Compound; System; Functional; Remark; Result
gaseous SnMe; name: methyltin; ωB97M-V//ωB97X-D3(BJ); -; "Sn 5p weight in the excess-electron MO of the relaxed anion 98 %; √⟨r²⟩ of the excess-electron orbital at the anion's equilibrium structure 2.2 angstrom"
gaseous SnMe3I; name: iodotrimethyltin; ωB97M-V//ωB97X-D3(BJ); -; "Sn 5p weight in the excess-electron MO of the relaxed anion 34 %; I 5p weight in the excess-electron MO of the relaxed anion 22 %; Sn 5s weight in the excess-electron MO of the relaxed anion 20 %; C 2p weight in the excess-electron MO of the relaxed anion 12 %; √⟨r²⟩ of the excess-electron orbital at the anion's equilibrium structure 2.5 angstrom"
gaseous SnMe2I; name: iododimethyltin; ωB97M-V//ωB97X-D3(BJ); -; "Sn 5p weight in the excess-electron MO of the relaxed anion 43 %; Sn 5s weight in the excess-electron MO of the relaxed anion 23 %; C 2p weight in the excess-electron MO of the relaxed anion 15 %; I 5p weight in the excess-electron MO of the relaxed anion 10 %; H 1s weight in the excess-electron MO of the relaxed anion 4 %; √⟨r²⟩ of the excess-electron orbital at the anion's equilibrium structure 2.2 angstrom"
gaseous SnMe3(dmae); name: (2-dimethylaminoethoxo)trimethyltin; ωB97M-V//ωB97X-D3(BJ); the ion is at best metastable; "Sn 5p weight in the excess-electron MO of the relaxed anion 40 %; Sn 5s weight in the excess-electron MO of the relaxed anion 19 %; C 2p weight in the excess-electron MO of the relaxed anion 14 %; O 2p weight in the excess-electron MO of the relaxed anion 11 %; H 1s weight in the excess-electron MO of the relaxed anion 5 %; C 2s weight in the excess-electron MO of the relaxed anion 4 %"